DFT results

When Y2PoSe2 in Immm is calculated with r2SCAN+SOC, the valence-band spin splitting is 0.00 meV, the spin-splitting parameter α of the valence band is 0.00 eV Å, the conduction band spin-splitting energy is 0.00 meV and the k-linear conduction-band spin-splitting coefficient is 0.00 eV Å.

We ran r2SCAN+SOC on SrZnTeO5 in C2/c and found that its valence-band spin splitting is 0.00 meV, its spin-splitting parameter α of the valence band is 0.00 eV Å, its conduction band spin-splitting energy is 0.00 meV and its k-linear conduction-band spin-splitting coefficient is 0.00 eV Å.

We ran r2SCAN+SOC on Ca2 P2 Sr1 in P-3m1, no. 164 and found that its valence-band spin splitting is 0.00 meV, its spin-splitting parameter α of the valence band is 0.00 eV Å, its conduction band spin-splitting energy is 0.00 meV and its k-linear conduction-band spin-splitting coefficient is 0.00 eV Å.

When C2H4AgN3S2 in P2_1/c, no. 14 is calculated with r2SCAN+SOC, the valence-band spin splitting is 0.00 meV, the spin-splitting parameter α of the valence band is 0.00 eV Å, the conduction band spin-splitting energy is 0.00 meV and the k-linear conduction-band spin-splitting coefficient is 0.00 eV Å.

When Rb5K3H8 in R-3m is calculated with r2SCAN+SOC, the valence-band spin splitting is 0.00 meV, the spin-splitting parameter α of the valence band is 0.00 eV Å, the conduction band spin-splitting energy is 0.00 meV and the k-linear conduction-band spin-splitting coefficient is 0.00 eV Å.

When C7H6N6O2 in P-1, no. 2 is calculated with r2SCAN+SOC, the valence-band spin splitting is 0.00 meV, the spin-splitting parameter α of the valence band is 0.00 eV Å, the conduction band spin-splitting energy is 0.00 meV and the k-linear conduction-band spin-splitting coefficient is 0.00 eV Å.

We ran r2SCAN+SOC on O5 S1 Sr2 in C2/m, no. 12 and found that its valence-band spin splitting is 0.00 meV, its spin-splitting parameter α of the valence band is 0.00 eV Å, its conduction band spin-splitting energy is 0.00 meV and its k-linear conduction-band spin-splitting coefficient is 0.00 eV Å.

We ran r2SCAN+SOC on Ag2 I4 K1 Li1 in I222, no. 23 and found that its valence-band spin splitting is 0.00 meV, its spin-splitting parameter α of the valence band is 0.12 eV Å, its conduction band spin-splitting energy is 0.00 meV and its k-linear conduction-band spin-splitting coefficient is 0.09 eV Å.

When burpalite (Na2CaZrSi2O7F2) is calculated with r2SCAN+SOC, the valence-band spin splitting is 0.00 meV, the spin-splitting parameter α of the valence band is 0.00 eV Å, the conduction band spin-splitting energy is 0.00 meV and the k-linear conduction-band spin-splitting coefficient is 0.00 eV Å.

When GeN2Br2 in C2/m is calculated with r2SCAN+SOC, the valence-band spin splitting is 0.00 meV, the spin-splitting parameter α of the valence band is 0.00 eV Å, the conduction band spin-splitting energy is 0.00 meV and the k-linear conduction-band spin-splitting coefficient is 0.00 eV Å.

We ran r2SCAN+SOC on Cs2 N6 O18 Th1 in P2_1/c, no. 14 and found that its valence-band spin splitting is 0.00 meV, its spin-splitting parameter α of the valence band is 0.00 eV Å, its conduction band spin-splitting energy is 0.00 meV and its k-linear conduction-band spin-splitting coefficient is 0.00 eV Å.

When Cs2Al2Si3O10 in Fdd2 is calculated with r2SCAN+SOC, the valence-band spin splitting is 0.00 meV and the conduction band spin-splitting energy is 0.00 meV.

When La10 Mg1 O30 Ti7 in P3, no. 143 is calculated with r2SCAN+SOC, the valence-band spin splitting is 7 meV, the spin-splitting parameter α of the valence band is 0.06 eV Å, the conduction band spin-splitting energy is 0.00 meV and the k-linear conduction-band spin-splitting coefficient is 0.07 eV Å.

We ran r2SCAN+SOC on C9H11ClFNPd in P-1 and found that its valence-band spin splitting is 0.00 meV, its spin-splitting parameter α of the valence band is 0.00 eV Å, its conduction band spin-splitting energy is 0.00 meV and its k-linear conduction-band spin-splitting coefficient is 0.00 eV Å.

When Ca3 Cr1 N4 in Pbca, no. 61 is calculated with r2SCAN+SOC, the valence-band spin splitting is 0.00 meV, the spin-splitting parameter α of the valence band is 0.00 eV Å, the conduction band spin-splitting energy is 0.00 meV and the k-linear conduction-band spin-splitting coefficient is 0.00 eV Å.

We ran r2SCAN+SOC on Cl4 Rb1 Y1 in C2/c, no. 15 and found that its valence-band spin splitting is 0.00 meV, its spin-splitting parameter α of the valence band is 0.00 eV Å, its conduction band spin-splitting energy is 0.00 meV and its k-linear conduction-band spin-splitting coefficient is 0.00 eV Å.

We ran r2SCAN+SOC on BaNpO4(OH)·H2O in P-1 and found that its valence-band spin splitting is 0.00 meV, its spin-splitting parameter α of the valence band is 0.00 eV Å, its conduction band spin-splitting energy is 0.00 meV and its k-linear conduction-band spin-splitting coefficient is 0.00 eV Å.

When Cl6 Rb3 Y1 in C2/c, no. 15 is calculated with r2SCAN+SOC, the valence-band spin splitting is 0.00 meV, the spin-splitting parameter α of the valence band is 0.00 eV Å, the conduction band spin-splitting energy is 0.00 meV and the k-linear conduction-band spin-splitting coefficient is 0.00 eV Å.

We ran r2SCAN+SOC on Sn3 Sr1 Te4 in P4/mmm, no. 123 and found that its valence-band spin splitting is 0.00 meV, its spin-splitting parameter α of the valence band is 0.00 eV Å, its conduction band spin-splitting energy is 0.00 meV and its k-linear conduction-band spin-splitting coefficient is 0.00 eV Å.

We ran r2SCAN+SOC on Ce1 O5 P1 Tl1 in C2/c, no. 15 and found that its valence-band spin splitting is 0.00 meV, its spin-splitting parameter α of the valence band is 0.00 eV Å, its conduction band spin-splitting energy is 0.00 meV and its k-linear conduction-band spin-splitting coefficient is 0.00 eV Å.

We ran r2SCAN+SOC on C15H16N2O4 in P-1, no. 2 and found that its valence-band spin splitting is 0.00 meV, its spin-splitting parameter α of the valence band is 0.00 eV Å, its conduction band spin-splitting energy is 0.00 meV and its k-linear conduction-band spin-splitting coefficient is 0.00 eV Å.

When NaAgAs2O6 in C2/c is calculated with r2SCAN+SOC, the valence-band spin splitting is 0.00 meV, the spin-splitting parameter α of the valence band is 0.00 eV Å, the conduction band spin-splitting energy is 0.00 meV and the k-linear conduction-band spin-splitting coefficient is 0.00 eV Å.

We ran r2SCAN+SOC on C12H14Cl2N2OSZn in P-1 and found that its valence-band spin splitting is 0.00 meV, its spin-splitting parameter α of the valence band is 0.00 eV Å, its conduction band spin-splitting energy is 0.00 meV and its k-linear conduction-band spin-splitting coefficient is 0.00 eV Å.

We ran r2SCAN+SOC on C12H14Br2N2Zn in C2/c, no. 15 and found that its valence-band spin splitting is 0.00 meV, its spin-splitting parameter α of the valence band is 0.00 eV Å, its conduction band spin-splitting energy is 0.00 meV and its k-linear conduction-band spin-splitting coefficient is 0.00 eV Å.

When C32H30N10O4S2 in P-1, no. 2 is calculated with r2SCAN+SOC, the valence-band spin splitting is 0.00 meV, the spin-splitting parameter α of the valence band is 0.00 eV Å, the conduction band spin-splitting energy is 0.00 meV and the k-linear conduction-band spin-splitting coefficient is 0.00 eV Å.

We ran r2SCAN+SOC on C7H9N3O2 in P-1, no. 2 and found that its valence-band spin splitting is 0.00 meV, its spin-splitting parameter α of the valence band is 0.00 eV Å, its conduction band spin-splitting energy is 0.00 meV and its k-linear conduction-band spin-splitting coefficient is 0.00 eV Å.

When Ni2 Pt1 Rb2 S4 in Fmmm, no. 69 is calculated with r2SCAN+SOC, the valence-band spin splitting is 0.00 meV, the spin-splitting parameter α of the valence band is 0.00 eV Å, the conduction band spin-splitting energy is 0.00 meV and the k-linear conduction-band spin-splitting coefficient is 0.00 eV Å.

When C14H18MgO in C2/c, no. 15 is calculated with r2SCAN+SOC, the valence-band spin splitting is 0.00 meV, the spin-splitting parameter α of the valence band is 0.00 eV Å, the conduction band spin-splitting energy is 0.00 meV and the k-linear conduction-band spin-splitting coefficient is 0.00 eV Å.

When As1 Cs1 Sr1 in Pnma, no. 62 is calculated with r2SCAN+SOC, the valence-band spin splitting is 0.00 meV, the spin-splitting parameter α of the valence band is 0.00 eV Å, the conduction band spin-splitting energy is 0.00 meV and the k-linear conduction-band spin-splitting coefficient is 0.00 eV Å.

When F1 O5 Pb1 Se1 V1 in Pbca, no. 61 is calculated with r2SCAN+SOC, the valence-band spin splitting is 0.00 meV, the spin-splitting parameter α of the valence band is 0.00 eV Å, the conduction band spin-splitting energy is 0.00 meV and the k-linear conduction-band spin-splitting coefficient is 0.00 eV Å.

We ran r2SCAN+SOC on C4 Ge1 La1 N8 Rb1 in I-4, no. 82 and found that its valence-band spin splitting is 0.00 meV and its conduction band spin-splitting energy is 0.00 meV.

When (NH4)2C4N12 in C2/m, no. 12 is calculated with r2SCAN+SOC, the valence-band spin splitting is 0.00 meV, the spin-splitting parameter α of the valence band is 0.00 eV Å, the conduction band spin-splitting energy is 0.00 meV and the k-linear conduction-band spin-splitting coefficient is 0.00 eV Å.